Simulation summary

- TiHfLaKO6 (F-43m): DFT-PBEsol formation energy -3.1 eV/atom
- tungsten molybdenum iridium oxide WMoIr2O8 (Pmmm): DFT-PBE formation energy -1.4 eV/atom
- Fe-Ni-Cd-Ga compound Fe2Ni3Cd3Ga2 (Cmcm): DFT-PBE formation energy 0.0 eV/atom
- Al2NP (R3m): DFT-PBEsol formation energy -0.7 eV/atom
- CaIrO3-type Ga2O3 (Cmcm): r²SCAN+D4 formation energy -1.9 eV/atom; vs experimental value: Ga2O3 (C2/m): formation enthalpy -1080 kJ/mol (298 K)
- ZnSnPBi (Pmm2): DFT-PBE formation energy 0.0 eV/atom
- lead bismuth zirconium oxide PbBi2ZrO6 (Pmm2): TPSS (remark: doubtful: it includes the strain energy of another functional's geometry) formation energy -1.7 eV/atom
- InBN2 (P3m1): r²SCAN+rVV10 (remark: doubtful: it includes the strain energy of another functional's geometry) formation energy 0.4 eV/atom
- PtCu5Al2 (R-3m): TPSS (remark: doubtful: it includes the strain energy of another functional's geometry) formation energy -0.3 eV/atom
- Re2Pt2SeTe7 (P3m1): LAK (remark: doubtful: it includes the strain energy of another functional's geometry) formation energy 0.1 eV/atom
- niobium titanium oxide NbTi3O8 (C2/m): DFT-PBEsol formation energy -3.0 eV/atom
- Al4GaAs4Sb (R3m): rSCAN (remark: doubtful: it includes the strain energy of another functional's geometry) formation energy -0.5 eV/atom